With PBEsol+DMFT, we obtain for YNiGeSi (space group Cmcm) a largest persistent d-electron local moment in the paramagnet of 0.030 μ_B, a max. instantaneous d moment of 0.967 μ_B and a quasiparticle mass enhancement factor m*/m_b of 1.057.